Calculated properties

Formula  Space group  Method  Result
monoclinic AuSbTe  P21/c  r2SCAN+rVV10  layer ionisation energy 4.66 eV; layer electron affinity 3.80 eV; layer thickness between outermost nuclei 2.46 Å; layer spacing in the crystal 4.26 Å; shortest contact between layers 3.40 Å
monoclinic LiPaI4  C2/m  r2SCAN+rVV10  layer ionisation energy 4.29 eV; layer electron affinity 3.73 eV; layer net moment 2 μB per formula unit; layer thickness between outermost nuclei 3.87 Å; layer spacing in the crystal 7.11 Å; shortest contact between layers 4.10 Å
trigonal Li2HfBr6  P-31m  r2SCAN+rVV10  layer ionisation energy 7.61 eV; layer electron affinity 3.84 eV; layer thickness between outermost nuclei 3.02 Å; layer strain when freed 0.3 %; layer spacing in the crystal 6.25 Å; shortest contact between layers 3.87 Å
orthorhombic LuTeCl  Pmmn  r2SCAN+rVV10  layer ionisation energy 5.35 eV; layer electron affinity 3.87 eV; layer thickness between outermost nuclei 5.58 Å; layer spacing in the crystal 7.77 Å; shortest contact between layers 3.88 Å
SnS  P4/nmm  r2SCAN+rVV10  layer ionisation energy 4.76 eV; layer electron affinity 3.04 eV; layer thickness between outermost nuclei 2.96 Å; layer strain when freed 0.6 %; layer spacing in the crystal 6.29 Å; shortest contact between layers 3.73 Å
Bi2TeS5  Cmcm  r2SCAN+rVV10  layer ionisation energy 5.89 eV; layer electron affinity 4.84 eV; layer thickness between outermost nuclei 5.79 Å; layer spacing in the crystal 6.98 Å; shortest contact between layers 3.12 Å
rhombohedral SrMgAsI  R-3m  r2SCAN+rVV10  layer ionisation energy 6.10 eV; layer electron affinity 3.93 eV; layer thickness between outermost nuclei 11.24 Å; layer strain when freed 0.0 %; layer spacing in the crystal 14.67 Å; shortest contact between layers 4.30 Å
monoclinic BiCrSe3  P21/m  r2SCAN+rVV10  layer ionisation energy 5.63 eV; layer electron affinity 4.98 eV; layer net moment 3 μB per formula unit; layer thickness between outermost nuclei 6.54 Å; layer strain when freed 0.0 %; layer spacing in the crystal 9.47 Å